c-boron nitride, Si_N defect, in the q = -1 charge state / PBEsol (partly with r2SCAN force constants) + T-matrix (remark: not checked against measurements; the defect's scattering is probably a little low; a weak resonance can come from the cell's size) / ν_res for phonon scattering: 12 THz
zinc-blende carborundum, F_i defect, in the q = +1 charge state / r2SCAN + T-matrix (remark: not checked against measurements; the defect's scattering is probably a little low; a weak resonance can come from the cell's size; rough, as an atom is too loosely held to be harmonic) / ν_res for phonon scattering: 2.5 THz
2H-aluminium nitride, Au_Al defect, in the q = -2 charge state / r2SCAN + T-matrix (remark: not checked against measurements; the defect's scattering is probably a little low; a weak resonance can come from the cell's size; rough, as an atom is too loosely held to be harmonic) / ν_res for phonon scattering: 0.92 THz
cubic carbon in #227, Si_C defect, electrically neutral / r2SCAN + T-matrix (remark: not checked against measurements) / ν_res for phonon scattering: 14 THz
ZB indium(III) arsenide, H_As defect, +2 charge state, H relaxes to an interstitial-like position next to the vacated site / PBEsol (partly with r2SCAN force constants) + T-matrix (remark: not checked against measurements; the defect's scattering is probably a little low; a weak resonance can come from the cell's size; the host's gap nearly or wholly closes in this functional) / ν_res for phonon scattering: 2.2 THz
zincite (zinc(II) oxide), P_Zn defect, in the q = +3 charge state / HSE06 (partly with r2SCAN force constants) + T-matrix (remark: not checked against measurements; the defect's scattering is probably a little low; a weak resonance can come from the cell's size) / ν_res for phonon scattering: 1.9 THz
diamond cubic elemental silicon, Ir_Si defect, neutral charge state with 1 unpaired electron / PBEsol (partly with r2SCAN force constants) + T-matrix (remark: not checked against measurements; leaves out scattering by the defect's spin or reorientation; rough, as its electronic state depends on the k-points) / ν_res for phonon scattering: 1.8 THz
zinc-blende Ge0.5Si0.5, Bi_Si defect, ordered model, q = +1 / HSE06 (partly with r2SCAN force constants) + T-matrix (remark: not checked against measurements; from a small supercell, whose images affect the defect strongly; the real, disordered material conducts heat much less well) / ν_res for phonon scattering: 1.8 THz
rock-salt magnesia, Mn_Mg defect, neutral defect with 5 unpaired electrons / r2SCAN + T-matrix (remark: not checked against measurements; leaves out scattering by the defect's spin or reorientation) / ν_res for phonon scattering: 5.8 THz
cubic gallium(III) arsenide, Cr_Ga defect, defect charge -1, spin magnetic moment 4 μB / HSE06 (partly with r2SCAN force constants) + T-matrix (remark: not checked against measurements; the defect's scattering is probably a little low; a weak resonance can come from the cell's size; leaves out scattering by the defect's spin or reorientation; rough, as its electronic state depends on the k-points) / ν_res for phonon scattering: 1.1 THz
zinc-blende indium(III) phosphide in #216, vacant In lattice site, in the q = -3 charge state / PBEsol (partly with r2SCAN force constants) + T-matrix (remark: not checked against measurements; the defect's scattering is probably a little low; a weak resonance can come from the cell's size; the change in the bonds probably reaches beyond the atoms calculated; from a small supercell, whose images affect the defect strongly; a lower structure may have been missed; this charge state may not be the stable one) / ν_res for phonon scattering: 2.8 THz
monoclinic zirconium oxide in #14, Sb_Zr defect, in the q = +1 charge state / PBEsol (partly with r2SCAN force constants) + T-matrix (remark: not checked against measurements; the defect's scattering is probably a little low; a weak resonance can come from the cell's size; the host's anharmonic force constants fit less well than usual) / ν_res for phonon scattering: 2.0 THz
corundum-type gallia, vacant O lattice site, electrically neutral / r2SCAN + T-matrix (remark: not checked against measurements; the change in the bonds probably reaches beyond the atoms calculated; a lower structure may have been missed; this charge state may not be the stable one) / ν_res for phonon scattering: 1.4 THz
wurtzite gallium(III) nitride in #186, Br_N defect, in the q = +2 charge state / PBEsol (partly with r2SCAN force constants) + T-matrix (remark: not checked against measurements; the defect's scattering is probably a little low; a weak resonance can come from the cell's size) / ν_res for phonon scattering: 2.7 THz
rhombohedral IGZO in #160, Er_Ga defect, ordered model, charge q = 0 / r2SCAN + T-matrix (remark: not checked against measurements; the real, disordered material conducts heat much less well) / ν_res for phonon scattering: 2.3 THz
beta-Si3N4 in P63/m, Zn on Si's site, charge -2 / PBEsol (partly with r2SCAN force constants) + T-matrix (remark: not checked against measurements; the defect's scattering is probably a little low; a weak resonance can come from the cell's size; this method makes the pure crystal's conductivity far too high) / ν_res for phonon scattering: 4.6 THz
zinc-blende GaSb in F-43m, In on Ga's site, neutral / PBEsol (partly with r2SCAN force constants) + T-matrix (remark: not checked against measurements; the host's gap nearly or wholly closes in this functional) / ν_res for phonon scattering: 1.2 THz
zinc-blende gallium(III) phosphide in #216, Hf_Ga defect, in the q = +1 charge state / HSE06 (partly with r2SCAN force constants) + T-matrix (remark: not checked against measurements; the defect's scattering is probably a little low; a weak resonance can come from the cell's size; from a small supercell, whose images affect the defect strongly) / ν_res for phonon scattering: 2.0 THz